Computed values

r2SCAN+rVV10 run on trigonal W2SSe3 (P3m1), neutral native tungsten interstitial, 48-atom cell finished: largest shift of a host atom = 1.062 Å
BLYP run on (1 1 0)-oriented cubic TaRuCoZn surface (F-43m), 16.9 Å film finished: work function = 3.97 eV
PBEsol run on (1 0 0)-oriented tetragonal PrMnSi surface (P4/nmm), 3.9 Å film finished: surface energy = 1.68 J/m2
PBEsol run on tetragonal ZrPt6Cu (P4/mmm) finished: density of states within about 0.4 eV of the Fermi level = 0.769 states/eV per atom
PBEsol run on monoclinic La2Ir2Ga3 (C2/m) finished: transverse speed of sound in a polycrystal = 1.952 km/s, elastic Debye temperature = 240.3 K
PBEsol run on tetragonal RbK2H2F (I4/mmm) finished: bulk modulus = 19 GPa
HSE06 run on monoclinic Al2AsSb (Cm) finished: density of states within about 0.4 eV of the Fermi level = 0.241 states/eV per atom
vdW-DF2 run on monoclinic Zr2Sn2S7Se (Pm), freestanding sheet, 2 layers (remark: doubtful: the gap is so narrow that the bands may be inverted) finished: hole mass (harmonic mean over directions) = 0.418 m_e
LDA run on triclinic W5Mo5Ge6 (P1) finished: density of states within about 0.4 eV of the Fermi level = 0.647 states/eV per atom
LDA run on (0 1 0)-oriented orthorhombic TiRu3P2 surface (Pmc2_1), 6.8 Å film (remark: doubtful: it includes the strain energy of another functional's geometry) finished: surface energy = 2.72 J/m2
PBEsol run on MnSO4 (Cmcm) finished: hole mass (harmonic mean over directions) = 1.240 m_e, largest spin moment on one atom = 4.093 μB; vs lab value: ordered moment 4.8 μB (orthorhombic, for Mn, 4.2 K)
PBEsol run on rhombohedral HfTaVC2 (R3m) finished: volume = 12.2 Å³/atom
r²SCAN run on Nb2WTiO8 (Cmmm), (100) surface, 3.4 Å film (remark: doubtful) finished: density of states within about 0.2 eV of the Fermi level = 0.506 states/eV per atom
PBEsol+DMFT run on Cr4Fe (C2/m) finished: largest lasting moment of a d shell in the paramagnet = 1.057 μB, largest instantaneous moment of a d shell = 2.023 μB, mass enhancement of the quasiparticles = 1.849
HSE06 run on orthorhombic RbIF (Fmmm) finished: calculated band gap = 2.59 eV
r2SCAN+D3(BJ)-ATM run on (0 1 0)-oriented orthorhombic Rb2TiF5 surface (Immm), 6.3 Å film finished: largest spin moment on one atom = 0.761 μB
PBEsol run on Nb4Mo, thin film exposing the (110) face, about 10 Å thick ({310} on the underlying cubic axes) finished: lattice constant a = 3.219 Å, lattice constant b = 10.28 Å, mean distance to the nearest neighbour = 2.696 Å, height between the outermost atoms = 8.784 Å
PBEsol run on K4Li3AgTi2S8 (P1) finished: energy of mixing from K2Ag2TiS4 and K2Li2TiS4 in the P1 structure = -1.708 meV/atom
r²SCAN run on orthorhombic Co6Ga5Al (Cmmm), neutral cobalt monovacancy (next to 1 Al and 7 Ga), 36-atom cell, from the pure elements finished: defect formation energy = 0.13 eV
rVV10 run on monoclinic VSnS4 (P2/c), freestanding sheet, 2 layers finished: largest spin moment on one atom = 0.889 μB
rVV10 run on triclinic ZrTiTa2Sn2Te12 (P1) finished: density = 6.716 g/cm³, mean distance to the nearest neighbour = 2.841 Å, lattice constant a = 7.621 Å, lattice constant b = 7.633 Å, lattice constant c = 11.12 Å, mean distance from Zr to its 6 nearest neighbours = 2.918 Å
PBEsol run on orthorhombic Li2SOH2 (Pmn2_1) finished: energy of formation = -1.18 eV/atom
BLYP run on HfZr5Cu10 (I4/mmm) finished: calculated band gap = 0.00 eV
HSE06 run on triclinic cobalt(II) hexafluoroantimonate (CoSb2F12) (P-1) finished: net moment = 0.20 μB/atom